Simulation summary

## MoF6* dissociation to MoF5* + F* on F/Mo(110) with an initial coverage of 10.7 F atoms/nm², lateral cell area: 1.12 nm²
optB88-vdW//rev-vdW-DF2 results
remark: the same calculation in rev-vdW-DF2 missed its lab check on clean surfaces' barriers; the layer rearranges into a higher form than its reference, and a lower one may exist; the layer has a lower arrangement that the search missed; DFT didn't follow the whole path
forward activation barrier from the adsorbed reactant: 0.31 eV

## clean TiO2 anatase (101), ordered monolayer of the thiol C12H23F3S (R-SH → RS* + H*, R = 12,12,12-trifluorododecyl, H* on a surface anion), molecules packed at 3.88 per nm², 3 to a cell
rev-vdW-DF2 results
remark: protons moved, so the layer isn't quite the equation's product
N_gauche in the tails: 0 per cell
average number of bonds to the surface: 1 per molecule
mean bonding distance between sulfur in the molecule and titanium in the surface: 2.64 Å

## B-Ta2O5 (C2/c), Cu on Ta's site
DD-RSH-CAM results
remark: less sure for a partly filled d or f shell; a charge may not be stable; this method missed its lab check
charge-state transition level (2+/3+) referenced to the VBM: 1.37 eV
charge-state transition level (2+/3+) under the CBM: 4.29 eV

## reaction Ti(N(CH3)2)2Cl2* → Ti(N(CH3)2)Cl2* + N(CH3)2* on Al-terminated Al3Ti(110)
optB88-vdW//rev-vdW-DF2 results
remark: this method puts whole depositions too far uphill
ΔEr (each adsorbed species calculated separately): -0.13 eV

## bare Rh(111), Ru atom (bonded to 4 O, and to Rh of the surface) of intact adsorbed RuO4, coverage 1.01 per nm²
r2SCAN ΔSCF on r2SCAN+rVV10 geometries results
remark: not checked against measurements; partly dissociated, with a bond stretched by over 18%; at best metastable, as a reacted form is lower; less sure for a transition metal in a compound
shift in Ru 3d5/2 core ionisation energy (binding energy plus adsorbate-free surface work function) relative to ruthenium attached to 4 O in RuO4 gas: -8.71 eV
initial-state contribution to ΔCEBE(Ru 3d5/2) w.r.t. Ru bonded to 4 O in an isolated RuO4 molecule, with the work function φ of the adsorbate-free slab added: -4.34 eV
Ru 3d5/2 binding-energy shift due to final-state effects, relative to ruthenium bonded to 4 oxygen atoms in gaseous RuO4, after adding the work function of the surface without adsorbates: -4.37 eV

## the gas-phase dissociative ionization e⁻ + SiEt2 → SiEt⁺ + C2H5 + 2 e⁻
ωB97M-V//ωB97X-D3(BJ) results
remark: not checked against measurements
thermochemical reaction threshold ΔE(0 K): 9.60 eV

## a-InGaZnO4 (cooling rate 3 K/ps), O atom (bonded to 2 Ga and 1 Zn; 3.16 Å from the defect) at an O vacancy (charge +2; the missing O was bonded to 1 In, 2 Ga and 1 Zn; nearest metals In at 2.2 Å, Zn at 2.4 Å, Ga at 2.5 Å, Ga at 2.8 Å and In at 3.1 Å)
LAK on r2SCAN geometries results
remark: such values missed their lab check; a learned potential made the glass
nuclear quadrupole coupling constant C_Q of ¹⁷O: 4.52 MHz

## H-covered Ge(111), neutral B atom on Ge's site, 1.25 nm² cell
rev-vdW-DF2//r2SCAN+rVV10 results
remark: r2SCAN+rVV10 missed its lab check
segregation energy from the eighth atomic layer to the top atomic layer (negative if favourable): -0.40 eV
segregation energy from the eighth atomic layer to the second atomic layer (negative if favourable): -0.12 eV
segregation energy from the eighth atomic layer to the third atomic layer (negative if favourable): -0.06 eV
segregation energy from the eighth atomic layer to the fourth atomic layer (negative if favourable): 0.00 eV
segregation energy from the eighth atomic layer to the top atomic layer, with that site's H gone to the gas as ½ H2 (negative if favourable): 0.70 eV

## metal-insulator-metal stack (amorphous SiO2, Ru(0001) electrodes, O excess of 1.1 atoms/nm²), Ru atom (bonded to 1 Si at 2.34 Å and 9 Ru at 2.54 to 2.74 Å; in the electrode's outer plane) in a stack
r2SCAN ΔSCF results
remark: atoms' shifts narrowly missed their lab check; one small model of the interface
Ru 3d binding-energy shift from gaseous RuO4 (Fermi-level reference for the solid, vacuum-level reference for the gas): -15.48 eV
EB(Ru 3d) − mean EB(Ru 3d, electrode interior): -0.36 eV

## amorphous Si3N4 with 4.3 NH2 and 4.3 NH per nm², etch step (*N)3SiF + H2O(g) → (*N)2SiF(OH) + *NH (H2O breaking the Si-N back bond), initial Si site coordination: 1 F at 1.59 Å + 3 N at 1.73/1.76/1.78 Å, A_cell = 1.16 nm²
HSE06-D3(BJ)//r2SCAN+rVV10 results
remark: not checked against measurements; its edge-sharing tetrahedra may be unusually reactive; one patch of a glass that a learned potential made; one site of one small amorphous model; the surface is metastable, as it has a lower form
reaction energy from the separated reactants to the product: -1.55 eV

## MoOCl4* + SiI3* → MoOCl3* + SiClI3* step on the (112) surface of tetragonal MoSi2 with Si termination
harmonic transition-state theory on optB88-vdW//rev-vdW-DF2 results
remark: the same calculation in rev-vdW-DF2 missed its lab check on barriers; the surface itself rearranges; a much lower path may exist
log10 of the forward rate constant in s⁻¹ at 200 °C, per site at unit coverages: -3.9
log10 of the forward rate constant in s⁻¹ at 300 °C, per site at unit coverages: -1.0
log10 of the forward rate constant in s⁻¹ at 400 °C, per site at unit coverages: 1.0

## amorphous 1:3:2 indium-gallium-zinc oxide, O atom (bonded to 2 Ga and 1 Zn at 1.83 to 2.17 Å), quenched structure 2, no defects
r²SCAN results
remark: such values missed their lab check; a learned potential made the glass
nuclear quadrupole coupling constant C_Q of ¹⁷O: 4.17 MHz
ηQ: 0.87

## a-Ga-Zn-O (cation ratio Ga:Zn = 2:1), O atom (bonded to 1 Ga and 2 Zn; 3.83 Å from the defect) at interstitial H (charge -1; as a hydroxyl; nearest metals Ga at 2.4 Å, Zn at 2.4 Å, Ga at 2.7 Å, Ga at 2.9 Å and Ga at 2.9 Å)
HSE06 on r2SCAN geometries results
remark: such values missed their lab check; a learned potential made the glass; metals trap two of the electrons, and in HSE06 such forms are almost never as stable as charge +1; includes a lasting rearrangement of the glass
nuclear quadrupole coupling constant C_Q of ¹⁷O: -4.52 MHz

## NiAl (Pm-3m), In_Ni center, rich limits from the elemental reference phases or the onset of spontaneous vacancy formation, neglecting secondary compound phases
RPBE on r2SCAN geometries results
remark: not checked against measurements
solution energy of In under Ni-rich conditions, relative to bulk In: 3.14 eV
solution energy of In under Al-rich conditions, relative to bulk In: 2.10 eV

## CH3CCHC on the mixed cobalt/silicon-terminated CoSi2 (110) surface
optB88-vdW//rev-vdW-DF2 results
remark: the same calculation in rev-vdW-DF2 missed its lab check
formation energy ΔEf with respect to gaseous CH4 and H2: 4.15 eV

## gas-phase dissociation Mo(NtBu) → Mo + NtBu
B2GP-PLYP-D3(BJ)//ωB97X-D3(BJ) results
remark: not checked against measurements; a ground state's spin is unsure; spin-contaminated
D_0: 3.73 eV

## sapphire (Al2O3), Ni_Al center, net charge: -1, number of unpaired electrons: 2
HSE06 results
smallest eigenvalue of the on-site force-constant matrix of Ni: 16.2 eV/Å²
Ni self-force constant in the principal direction of intermediate stiffness: 19.5 eV/Å²
Ni self-force constant along the stiffest principal axis: 19.5 eV/Å²

## amorphous SiO2 with 4.1 OH per nm², reaction O-H* + MoCl5 → O-MoCl4* + HCl at a full inhibitor layer of acetic acid (bound by AcOH + OH* → C2H3O2* + H2O; 3.4 per nm²), 1.45 nm² cell
r2SCAN+rVV10 results
remark: one patch of a glass that a learned potential made; the slab has a lower form
H–Cl distance of the forming or breaking bond in the activated complex: 1.45 Å
Mo–O distance of the forming or breaking bond in the activated complex: 2.06 Å
O–H distance of the forming or breaking bond in the activated complex: 1.34 Å
Mo–Cl distance of the forming or breaking bond in the activated complex: 2.66 Å

## single Ir atom on freestanding pristine monolayer MoTe2 in the 1H phase
r2SCAN+rVV10 results
remark: this method missed its lab check
E_bind at the most favourable binding site, free-atom reference, positive when bound: 5.40 eV
transition-state energy relative to the isolated atom, for passage through the sheet: -3.13 eV
energy relative to bulk Ir at its deepest site: 2.18 eV
energy relative to bulk Ir at the transition state for passing through: 4.45 eV

## NH3* + I* → NH2* + HI* on Si-terminated NiSi2(111)
rev-vdW-DF2 results
remark: this method missed its lab check; a lower minimum lies just before the saddle
Ea relative to separately adsorbed reactants: 1.14 eV

## monoclinic ZrO2(010) between TiN(001) electrodes with 5.5 more O per nm², O atom (bonded to 1 Al at 2.00 Å and 5 Ti at 2.23 to 2.38 Å; bonded to the added Al; in the electrode's outer plane) at Al on N's site (2.0 Å into the monoclinic ZrO2(010) from the electrode's outer plane) in a stack
PBEsol ΔSCF on r2SCAN geometries results
remark: atoms' shifts narrowly missed their lab check; one small model of the interface; includes a wider rearrangement of the stack; atoms move off their sites; the shift's zero is unsure by a few tenths of an eV
O 1s binding energy minus its mean over atoms 3 to 5.5 Å from the metal in monoclinic ZrO2(010) without the defect: 0.34 eV
initial-state contribution to the O 1s core-level shift relative to the average line 3 to 5.5 Å from the metal in defect-free monoclinic ZrO2(010): 0.90 eV
total minus initial-state O 1s binding-energy shift, both referenced to the average 3–5.5 Å from the metal in monoclinic ZrO2(010) without the defect: -0.56 eV

## C2H4N4 binding to [In(H2O)6]³⁺ in water (giving [In(C2H4N4)(H2O)5]³⁺ + H2O), ligand, in any protonation state: 3-amino-1,2,4-triazole
ωB97M-V/SMD//B3LYP-D4 with 12 explicit outer waters results
remark: this method missed its lab check; the method's mean absolute error on like measurements is 1.8 log units
log stability constant (log₁₀ K) at 25 °C: 3.9
ΔG° of reaction at 25 °C: -22.2 kJ/mol

## one antimony atom on free-standing monolayer 1H-WS2 with oxygen in place of one sulfur of the upper face, adsorption geometry, approach from the underside
r2SCAN+rVV10 results
remark: this method missed its lab check
z (mid-plane of the sheet = 0): -4.74 Å

## bare Si(100) p(2×2) surface with tilted dimers, Si atom (in Cl3Si; bonded to 3 Cl, and to Si of the surface) of reacted SiCl4 (split into Cl3Si (on Si) and Cl (on Si)), θ = 0.85 nm⁻²
PBEsol ΔSCF on r2SCAN+rVV10 geometries results
remark: its lab check passed, but had no case like this; other products may be lower
Si 2p3/2 core-electron binding energy (CEBE) from the adsorbate-free substrate's vacuum level on a scale anchored to one measured line: 107.17 eV
Si 2p3/2 CLS relative to the substrate component: 2.83 eV

## chromium–osmium neutral-atom pair in isolation, zero of energy at infinitely separated atoms, lowest electronic state obtained
scalar-relativistic PBE0 results
remark: not checked against measurements
interaction potential at an internuclear distance of 0.7 Å: 686.5 eV
interaction potential at an internuclear distance of 0.8 Å: 384.1 eV
interaction potential at an internuclear distance of 0.9 Å: 220.5 eV

## gaseous SiH2(CF3), name: dihydrido(trifluoromethyl)silicon
binary-encounter-Bethe (BEB) theory on Hartree-Fock orbitals with an ωB97M-V threshold results
remark: not checked against measurements
σ_ion (total, electron impact, 70 eV): 7.45 Å²
σ_ion (total, electron impact, 100 eV): 7.67 Å²
σ_ion (total, electron impact, 200 eV): 6.65 Å²
σ_ion (total, electron impact, 500 eV): 4.22 Å²
σ_ion (total, electron impact, 1000 eV): 2.65 Å²

## H2 adsorbed on Ge(100)-(2×1), with one H on each dimer atom, coverage 0.78 per nm², intact
r2SCAN+rVV10 results
nearest nonbonded approach of adsorbate H to surface Ge: 3.42 Å
maximum change in H–H bond length upon adsorption: 0.003 Å

## Ir/Ir(111), single adatom at an A-type step with alternating Ir and Cu edge atoms
r2SCAN+rVV10 results
remark: this method missed its lab check on metal adatoms; the added element's arrangement is assumed
step-foot adsorption energy, E_ads = E(slab+atom) − E(slab) − E(atom): -6.871 eV

## baddeleyite (ZrO2), C_O center, charge +1, spin 1/2, on the O site with 3 Zr at a mean 2.09 Å, about C1 symmetry, nucleus: O with 1 C at 1.38 Å and 3 Zr at 2.13 to 2.80 Å, 1.38 Å from the atom with the most spin
DD-PBE0 on HSE06 geometries results
remark: this charge is never the stable one
isotropic ¹⁷O hyperfine constant A_iso: -13.1 MHz
b(¹⁷O) in A∥ = a + 2b: -20.2 MHz
oxygen-17 quadrupole coupling constant (QCC): -7.36 MHz
N↑ − N↓ in the atom's Voronoi cell: 0.120 electrons

## amorphous 4:2:3 indium-gallium-zinc oxide, O atom (neighbours Zn at 1.98 Å (which has 4 O), Zn at 2.00 Å (4 O), In at 2.13 Å (6 O), Zn at 2.16 Å (5 O)), defect-free, melt-quenched sample 4, broadened by 1 eV, energy scale aligned to the experimental peak of ZnO
r2SCAN with a full core hole results
remark: such values missed their lab check; a learned potential made the glass
photon energy at which the O K-edge absorption cross section first reaches 0.25 Mb: 531.25 eV
centre of gravity of the oxygen K-edge X-ray absorption spectrum over 528–548 eV: 538.59 eV
position of the 1st of 3 absorption peaks at the O K edge: 534.4 eV
absorption peak position E_peak at the O K edge (peak 2 of 3): 538.8 eV
energy of the 3rd of 3 absorption maxima at the oxygen K edge: 542.0 eV

## HfZrO4 (Pc), Al on Zr's site next to C on O's site, an ordered alloy, in its lowest form at each charge
r²SCAN results
remark: not checked against measurements
relaxation volume in charge state 0: 3.9 Å3

## an isolated pair of neutral Ge and Hg atoms, lowest electronic state found, the interaction energy over the bare nuclei's repulsion
scalar-relativistic r2SCAN results
remark: not checked against measurements
screening function Φ(R = 0.8 Å): 0.0118
screening function Φ(R = 0.9 Å): 0.00829
screening function Φ(R = 1 Å): 0.00580
screening function Φ(R = 1.1 Å): 0.00400
screening function Φ(R = 1.2 Å): 0.00275
screening function Φ(R = 1.3 Å): 0.00189